DFT results

compound & symmetry & case & method & remark & result \\
\hline
zinc-blende GeSi & - & beryllium-on-silicon substitution (Be_Si), ordered structure, -2 charge state, defect concentration 1×10²⁰ cm⁻³, electron-phonon scattering neglected & PBEsol (partly with r2SCAN force constants) + T-matrix and Boltzmann transport & the same calculation in r2SCAN missed its lab check on dopants that give free carriers; the change in the bonds probably reaches beyond the atoms calculated; the real, disordered material conducts heat much less well & avg. phonon-defect relaxation rate 1/τ_def (f = 0.5 THz) 0.0060 ns⁻¹; avg. phonon-defect relaxation rate 1/τ_def (f = 1 THz) 0.098 ns⁻¹; avg. phonon-defect relaxation rate 1/τ_def (f = 1.5 THz) 0.58 ns⁻¹; avg. phonon-defect relaxation rate 1/τ_def (f = 2 THz) 3.4 ns⁻¹; avg. phonon-defect relaxation rate 1/τ_def (f = 3 THz) 25 ns⁻¹; avg. phonon-defect relaxation rate 1/τ_def (f = 4 THz) 18 ns⁻¹ \\
a-Al2O3-coated a-SiO2 & - & O atom (bonded to 1 Si at 1.66 Å and 2 Al at 1.90 to 1.92 Å; 2.4 Å from the defect's centre; 0.2 Å into the amorphous SiO2 from the interface) at an O vacancy (charge 0; 1.2 Å into the amorphous Al2O3 from the interface) in a stack & r2SCAN ΔSCF on HSE06 geometries & atoms' shifts narrowly missed their lab check; one small model of the interface; includes this model's interface dipole & O 1s chemical shift from the average binding energy in the bulk-like region of the amorphous Al2O3 in the absence of the defect 0.31 eV \\
amorphous mixed oxide of indium, gallium and zinc in the atomic proportions 2:2:1 & - & O atom (bonded to 1 In, 2 Ga and 1 Zn; 3.31 Å from the defect) at interstitial H (charge -1; as H on metal; nearest metals Ga at 1.7 Å, Zn at 1.7 Å, In at 3.0 Å, Ga at 3.0 Å and In at 3.2 Å) & r²SCAN & such values missed their lab check; a learned potential made the glass; usually not the lowest form at this charge; includes a lasting rearrangement of the glass & oxygen-17 quadrupolar coupling C_Q 3.05 MHz; electric-field-gradient (EFG) asymmetry η 0.36 \\
LiBaGe2 & Pnma & r2SCAN structure, axes b < a < c & r2SCAN + Boltzmann transport with a constant mean free path & not checked against measurements & Δρ⊥/ρ0 (orbital, averaged over three axes, Bλ = 100 T·nm) 0.69 %; Δρ⊥/ρ0 (orbital, averaged over three axes, Bλ = 1000 T·nm) 32 %; orbital magnetoresistance with field parallel to current (average of three axes, B times mean free path = 100 T nm) 0.47 %; orbital magnetoresistance with field parallel to current (average of three axes, B times mean free path = 1000 T nm) 17 % \\
t-phase (P42/nmc) HfO2 with Mo dopants on 12.5% and compensating vacancies on 6.25% of the cation sublattice & - & fully relaxed Hf26Mo4O64 supercell, one special quasi-random structure & r²SCAN & the same calculation in r2SCAN+rVV10 missed its lab check; the tetragonal cell is distorted, and is tetragonal only on average & one third of the trace of the static dielectric tensor at fixed strain 32.5; lowest principal static dielectric constant at constant strain 18.9; intermediate principal static κ at fixed strain 33.7; highest principal static k value at fixed strain 44.8 \\
peroxide defect formed by hole self-trapping (charge state +2) in amorphous In-Ga-Zn-O (In:Ga:Zn = 1:1:2) & - & on atoms within a few Å of an O site at the top of the valence band, originally bonded to Zn at 1.95 Å, Zn at 2.02 Å, In at 2.12 Å, In at 2.35 Å & DD-PBE0 & a learned potential made the glass; not checked against measurements, and a related check on crystals missed; one site in one model & transition level ε(+2/0) measured down from the CBM 2.40 eV; transition level ε(+2/0) measured from the VBM 1.18 eV \\
near-interface regular Zn–O bond, a-HfO2 on a-InGaZnO4 & - & 0.4 Å into the amorphous HfO2 from interface 1, total charge 0, reaction: Zn-O + H2 → Zn-H + H-O & HISS & one path at one site in one model; not checked against measurements & transition-state energy relative to the isolated neutral site and gas-phase H2 2.35 eV \\
dissociation of gaseous WF5(SH) into WF5 and SH & - & - & PBE0-D3(BJ)//ωB97X-D3(BJ) & not checked against measurements & dissociation energy at 0 K 2.37 eV \\